| formula | space group | system | functional | remark | result |
|---|---|---|---|---|---|
| pentamolybdenum trisilicide (Mo5Si3) | I4/mcm | Mo monovacancy, 4b sublattice of Mo | r²SCAN + dilute-defect thermodynamics | not checked against measurements | E_f,eff (low T, stoichiometric composition) 1.14 eV |
| an O vacancy near the interface of SiO2 on the polar faces of 4H-SiC | - | 3.1 Å into the amorphous SiO2 from interface 1, the Si face, (0001), of 4H-SiC against SiO2, at a site bonded to 2 Si | HISS | one site in one model; shallow levels aren't counted | favored charge state with the Fermi energy at the 4H-SiC VBM 2 e; equilibrium defect charge with EF aligned to the bottom of the conduction band of 4H-SiC 0.00 e |
| amorphous HfO2 with 6.7 OH per nm² | - | reaction BuPO3H2 → PC4H10O3* + H* (BuPO3H2 = butylphosphonic acid), 1.19 nm² cell | optB88-vdW//r²SCAN+rVV10 | not checked against measurements; one patch of a glass that a learned potential made | E(adsorbed products) − E(separated reactants) -2.40 eV |
| clean Ru(0001) | - | reaction Hf(NEtMe)4 → Hf(NEtMe)3* + NEtMe* (Hf(NEtMe)4 = tetrakis(ethylmethylamido)hafnium) at a full inhibitor layer of trimethoxy(propyl)silane (bound by Si(nPr)(OMe)3 → SiC6H15O3* + ½ H2; 1.9 per nm²), A = 1.57 nm², P = 10 Pa | transition-state theory on r²SCAN+rVV10 | not checked against measurements; the inhibitors move aside, over an unknown barrier; with estimated vibrations | log10 of the net rate per site in s⁻¹ at 150 °C, ignoring competing reactions -25.1; log10 of the net rate per site in s⁻¹ at 250 °C, ignoring competing reactions -21.6; log10 of the net rate per site in s⁻¹ at 350 °C, ignoring competing reactions -19.4 |
| silicon carbide (SiC) | F-43m | slip by 1/2[1-10] on (111), shuffle set, 3% tensile strain normal to the slip plane, including work against the constant normal stress | r²SCAN | not checked against measurements | unstable stacking fault energy γ_usf with in-plane relaxation also allowed 3682 mJ/m²; normalised shear displacement at the peak of the γ-line, relaxed laterally and along the normal 0.5 |
| isolated neutral Li–Mg atom pair | - | lowest state identified, atoms colliding head-on, vs. initial relative kinetic energy | scalar-relativistic MP2 | not checked against measurements | distance of closest approach at 1 eV 2.132 Å; distance of closest approach at 3 eV 1.702 Å; distance of closest approach at 10 eV 1.164 Å; distance of closest approach at 30 eV 0.829 Å; distance of closest approach at 100 eV 0.570 Å; distance of closest approach at 300 eV 0.3559 Å |
| a-InGaZnO (In:Ga:Zn = 5:1:3) | - | O atom (bonded to 3 In and 1 Zn; 2.59 Å from the defect) at an O vacancy holding one H (charge -1; as H on metal; the missing O was bonded to 3 In and 1 Zn; nearest metals In at 1.9 Å, Zn at 2.3 Å, In at 2.3 Å, In at 2.5 Å and In at 3.7 Å) | LAK on r²SCAN geometries | such values missed their lab check; a learned potential made the glass; it may ionize in a larger cell; metals trap two of the electrons, and in HSE06 such forms are almost never as stable as charge +1; the sign means little, as η is near 1 | nuclear quadrupole coupling constant C_Q of ¹⁷O -1.22 MHz |
| bare Mo(110) | - | surface Mo atom (bonded to 10 Mo, and to Si of the adsorbate; level with the adsorbate-free surface's top heavy atom; one of 4 alike) beside reacted SiCl2 (split into Si (on Mo) and 2 × Cl (on Mo)), coverage 0.89 per nm² | r²SCAN ΔSCF on r²SCAN+rVV10 geometries | its lab check passed, but had no case like this; other products may be lower | BE(Mo 3d5/2) relative to the Fermi edge with single-line experimental calibration 227.66 eV; Mo 3d5/2 chemical shift referenced to the substrate's own Mo 3d5/2 line -0.24 eV; Mo 3d5/2 BE shift from the substrate line (initial-state part only) -0.23 eV; Mo 3d5/2 final-state shift vs. the substrate line -0.01 eV |
| Si0.5Ge0.5(100)-2×1 with 1 ML of H (one on every dimer atom) | - | C atom (in C5H9N2, which has no bond to the surface; bonded to H and 2 N) of reacted 1,3-dimethylimidazol-2-ylidene (turned into C5H9N2 (with H from the slab, with no bond to the surface)), θ = 0.82 nm⁻² | r²SCAN on r²SCAN+rVV10 geometries | one random arrangement of the alloy; other products may be lower; a charge-transfer final state, so the main line may lie higher | q_Bader(C) with the core hole (hole charge included) -0.32 e; change in adsorbate Bader electron population from the ground state to the core-hole state (overestimates electron transfer) 0.57 |
| amorphous Al2O3 with 7.2 F atoms/nm² | - | C atom (bonded to 3 H and Si; one of 3 alike) of intact adsorbed SiMe3(NMe2), θ = 0.90 nm⁻² | r²SCAN ΔSCF on r²SCAN+rVV10 geometries | not checked against measurements; one small patch, and a learned potential made the glass; the surface is metastable, as it has a lower form; a bond of the surface opens | C 1s binding energy shift vs. C bound to 3 H and Si in gas-phase DMATMS 0.97 eV; C 1s XPS binding energy shift due to initial-state effects, relative to C attached to 3 H and Si in N-(trimethylsilyl)dimethylamine (TMSDMA) vapor 1.77 eV; C 1s final-state shift relative to C bonded to 3 H and Si in gas-phase DMATMS -0.80 eV |
| ZrO2 | P42/nmc | Na on Zr's site | HSE | this charge state isn't settled | closest sodium–oxygen distance, charge state +3 2.18 Å; displacement of Na from the lattice site in charge state +3 0.33 Å; closest sodium–oxygen distance, charge state +2 2.20 Å; displacement of Na from the lattice site in charge state +2 0.38 Å; closest sodium–oxygen distance, charge state -1 2.25 Å; displacement of Na from the lattice site in charge state -1 0.07 Å |
| V2N | P-31m | interstitial H, under 1 bar of H2, if no compound forms | PBEsol on rescaled r²SCAN geometries | not checked against measurements; beyond the dilute limit, so only a formal value | log10 of the hydrogen solubility (atoms per host atom) at 100 °C -0.4 |
| O-site N dopant in amorphous InGaZnO (In/Ga/Zn = 1/4/1) | - | charge +1, as N bonded to an O, with O bonded to Ga at 1.87 Å, Ga at 1.99 Å, and N bonded to Ga at 1.88 Å, Ga at 1.96 Å, Zn at 2.13 Å | r²SCAN | a learned potential made the glass | O–N distance 1.493 Å; highest harmonic vibrational frequency of the defect atoms (host fixed) 873 cm-1; Bader charge on that O atom -0.93 e; Bader charge on that N atom -0.90 e |
| disilicon dinitride oxide (Si2N2O) | Cmc21 | N monovacancy, M_tot = 1 μ_B at q = 0, M_tot = 0 μ_B at q = -1 | r²SCAN | the same atoms are lower as another defect | generalised configuration coordinate offset ΔQ between the 0 and -1 charge states 2.03 amu^½ Å; ΔR_max between charge states 0 and -1 0.23 Å |
| amorphous In-Zn mixed oxide with a molar In-to-Zn ratio of 1:2 | - | Zn atom (bonded to 4 O; 3.77 Å from the defect) at an O vacancy holding one H (charge -1; as H on metal; the missing O was bonded to 1 In and 2 Zn; nearest metals Zn at 1.8 Å, Zn at 2.0 Å, In at 2.2 Å, In at 3.2 Å and Zn at 3.3 Å) | r²SCAN | not checked against measurements; a learned potential made the glass; it may ionize in a larger cell; metals trap two of the electrons, and in HSE06 such forms are almost never as stable as charge +1; without the cell's charged background, about 0.2 eV higher per unit of positive charge; with the core hole its sign may differ | initial-state Zn 1s core-level binding energy shift relative to the Zn average in the defect-free film -0.03 eV; initial-state Zn 1s core-level shift (CLS) from the same atom's binding energy in the pristine structure -0.24 eV |
| α-cristobalite SiO2(101) surface with 4.9 single silanols/nm² | - | etch step (*O)2SiF2 + PF5(g) → (*O)SiF3 + *OPF4 (PF5 breaking the Si-O back bond; once the site has reacted with 1 HF), supercell cross-section 1.63 nm² | rev-vdW-DF2//r²SCAN+rVV10 | not checked against measurements | binding energy of the reactant to the surface (negative if bound) -0.25 eV; product energy relative to the separated reactants 0.46 eV; ΔE_rxn (separated reactants → product, best site found) 0.29 eV |
| amorphous InGaZnO4 | - | O atom (neighbours Ga at 1.89 Å (which has 5 O), In at 2.04 Å (4 O), In at 2.25 Å (6 O); 4.06 Å from the defect) at an O vacancy holding one H (charge 0; as H on metal; the missing O was bonded to 1 In and 3 Zn; nearest metals Zn at 1.7 Å, Zn at 1.9 Å, Zn at 2.6 Å, In at 2.7 Å and Ga at 3.2 Å) | HSE06 on r²SCAN geometries | not checked against measurements; a learned potential made the glass; this form is never the stable one in HSE06 | ¹⁷O isotropic hfcc -49.5 MHz; principal ¹⁷O hyperfine coupling constant of smallest magnitude -25.0 MHz; principal ¹⁷O hyperfine coupling constant of intermediate magnitude -25.3 MHz; principal ¹⁷O hyperfine coupling constant of largest magnitude -98.1 MHz |
| breakdown of Al(CH3)Br already adsorbed on tungsten (110) into AlBr* and CH3* | - | - | harmonic transition-state theory on r²SCAN+rVV10//rev-vdW-DF2 | the same calculation in rev-vdW-DF2 missed its lab check on barriers; the barrier may be far too high, as the path may not begin at the reactant's lowest pose; no saddle, as the path falls straight to the products | log10 kb (s⁻¹ per site, unit coverages) at 300 °C 7.6 |
| inward diffusion of O at the Si-terminated TaSi2(10-12) surface | - | 1.0 O atoms/nm², from its most stable site on the surface to that up to 2.15 Å deep | r²SCAN+rVV10 + harmonic transition-state theory on rescaled rev-vdW-DF2 geometries and vibrations | not checked against measurements; a lower route may have been missed | log₁₀ k (T = 200 °C, k in s⁻¹) -22.8; log₁₀ k (T = 300 °C, k in s⁻¹) -16.6; log₁₀ k (T = 400 °C, k in s⁻¹) -12.2 |
| B at the coincidence interface of Mo(110) with Ru(0001) | - | one solute atom per 1.05 nm², matched at 15:16 surface cells, rotated by 24.7°, Ru strained by 3% and 0.9% | RPBE | not checked against measurements; an idealized interface, with no sites tried inside the Ru | impurity segregation energy at the preferred site with respect to an interstitial position in bulk Mo (negative = exothermic) -1.76 eV |
| AlMe3 adsorbed on hydroxylated bixbyite Y2O3(111), with 3.1 bridging OH per nm² | - | molecular adsorbate, areal density 0.52 nm⁻² | rev-vdW-DF2//r²SCAN+rVV10 | not checked against measurements | Ead with ½ E(Al2Me6) as the gas-phase reference -1.94 eV |
| regular network O atom close to the interface of amorphous HfO2 on amorphous InGa3Zn2O8 | - | 2.0 Å into the amorphous HfO2 from interface 1, total charge +1, reaction: O-H → H on another O, sought towards the channel's middle | r²SCAN | one path at one site in one model; the reactants have a lower arrangement; the products have a lower arrangement; not checked against measurements | energy difference between final and initial states, E_f − Ei -0.53 eV |
| gas-phase reaction SbH2F → SbH + HF | - | - | PBE0-D3(BJ) | - | magnitude of the imaginary vibrational frequency at the first-order saddle point 1346 cm-1; breaking Sb-H bond length in the transition state 1.853 Å; breaking Sb-F bond length in the transition state 2.205 Å; RTS(F-H) for bond formation 1.212 Å |
| Cl substituting for Cu at the (101)[010] symmetric tilt grain boundary in θ-CuAl2 | - | 4.34 solute atoms per nm² | PBEsol + Landauer transport | the same calculation in r2SCAN missed its lab check on pure metals' clean boundaries; a lower structure of the clean boundary exists; the solute changed the boundary's structure | change in specific resistance relative to the clean grain boundary 0.246 fΩ m²; specific resistance 0.884 fΩ m²; mean probability of electron backscattering at the interface 47.2 %; specific Landauer conductance (per unit area) 0.5337 ×10¹⁵ S/m² |